{"formula": "(110)-oriented silicon in which every top surface atom carries one H atom", "case": "etch step (*Si)(*SiH)2Si• + HCl(g) → (*Si)(*SiH)2SiCl + H(g) (the dangling bond taking Cl from HCl), 1.25 nm² supercell", "xc": "HSE06-D3(BJ)//r2SCAN+rVV10", "remark": "not checked against measurements", "adsorption energy E_ads before reaction (negative = exothermic) [eV]": -0.26, "energy of the separated products relative to the separated reactants [eV]": 0.29}
{"formula": "hydroxylated wurtzite ZnO(0001), with 5.6 bridging OH per nm²", "case": "surface Zn atom (bonded to H and 3 O; 1.4 Å below the adsorbate-free surface's top heavy atom) beside intact adsorbed trisilylamine, coverage 0.92 per nm²", "xc": "HSE06 ΔSCF on r2SCAN+rVV10 geometries", "remark": "its lab check passed, but had no case like this; the slab has an unscreened polarization field; the slab's own field lowers the top's lines by roughly 0.2 eV against the substrate's; at best metastable, as a reacted form is lower; a bond of the surface opens", "ΔBE(Zn 2p3/2) vs. the substrate peak [eV]": 0.39}
{"formula": "In-site-doped InSb (F-43m) with 9.0×10²⁰ Ge atoms per cm³ (6.25% of that sublattice)", "case": "regular array of uncharged dopant atoms, r2SCAN+rVV10-optimized cell of the undoped host, spin-orbit effects omitted", "xc": "LAK on r2SCAN geometries", "remark": "not checked against measurements; its carriers are neither clearly free nor bound", "ΔE_VBM (doped minus undoped, host cores aligned) [eV]": -0.059, "Bloch spectral weight of the VB edge [%]": 98, "proportion of the VBM wavefunction residing on Ge [%]": 0.7, "VBM exchange splitting ΔE_ex (minority − majority) [eV]": 0.006}
{"formula": "a 2-atom Cu cluster on θ-TaN(0001), with a full layer of NH in the places of the next N", "case": "lowest form found, unreacted with the surface", "xc": "DFT (PBEsol)", "remark": "the same calculation in r2SCAN+rVV10 missed its lab check; an idealized termination", "binding energy per atom relative to isolated adatoms (positive = bound) [eV]": 0.07, "adatom detachment energy (one atom, final state an isolated adatom) [eV]": 0.14}
{"formula": "Si0.5Ge0.5(100) with every Si–Ge dimer saturated by OH (on Si) and H (on Ge), adjacent dimers in a row oppositely oriented", "case": "C atom (in C6H18N3Ti; bonded to 3 H and N; one of 6 alike) of the adsorbed product of the step O-H* + Ti(NMe2)4 → O-Ti(NMe2)3* + HNMe2, adsorbed at an areal density of 0.82/nm²", "xc": "PBEsol ΔSCF on r2SCAN+rVV10 geometries", "remark": "its lab check passed, but had no case like this; one random arrangement of the alloy; the product may have lower forms", "C 1s binding energy (referenced to the vacuum level of the adsorbate-free surface, calibrated to one measured line) [eV]": 290.06}
{"formula": "gas-phase complex formed between MoBr4 and (CH3)2NNH2 before protolysis releases HBr and leaves Mo(CH3N(CH3)NH)Br3", "case": "S = 1", "xc": "PW6B95-D3(BJ)//ωB97X-D3(BJ)", "remark": "not checked against measurements", "enthalpy relative to the separated reactants at 298 K [kJ mol⁻¹]": -96.7}
{"formula": "aluminum nitride", "case": "substitutional Mg on the Al site paired with substitutional Ca on the Al site, charge 0, spin 1, about Cs symmetry, nucleus: Al with 4 N at 1.86 to 1.94 Å, 1.94 Å from the atom with the most spin", "xc": "HSE06 hybrid DFT", "remark": "the ground state is unsure; the isotropic part lacks core polarization", "smallest-magnitude principal value of the ²⁷Al hyperfine tensor [MHz]": -9.81, "²⁷Al principal hyperfine constant A_ii (middle in magnitude) [MHz]": -11.1, "²⁷Al principal hyperfine constant A_ii (largest in magnitude) [MHz]": -11.4}
{"formula": "bare WC(0001), ending in W", "case": "ordered monolayer of the carboxylic acid C5H10O2 (R-COOH → RCOO* + ½ H2, R = butyl), coverage 3.9 molecules nm⁻², 2 per surface cell", "xc": "rev-vdW-DF2", "remark": "not checked against measurements; a carboxylate has bent over, and binds through its carbon too", "energy change per molecule on reaction of the gas with the uncoated surface (negative if energy is released) [eV]": -2.29, "reaction energy per unit area relative to the uncoated surface and gas-phase molecules (negative = favorable) [eV/nm²]": -8.9}